{"compound": "ZrTiPdIn", "space_group": "P4mm", "method": "HSEsol", "calculated E_gap [eV]": 0.00}
{"compound": "Mn2Pd3", "space_group": "I4/mmm", "system": "(001) surface, 15.5 Å film", "method": "PBEsol+SOC", "remark": "not the ground state", "average DOS within approximately ±0.2 eV of the Fermi level [states/eV per atom]": 0.511, "largest atomic spin magnetic moment [Bohr magnetons]": 3.901, "maximum magnitude of the site-projected orbital moment [Bohr magnetons]": 0.028}